First-principles data

DFT-PBEsol gives MgCd5Se2Te4 in P3m1 a formation energy of -0.50 eV per atom.
DFT-PBEsol gives rhombohedral Ag₃WO₃F₃ in R3 an elastic constant C44 of 3.15 GPa.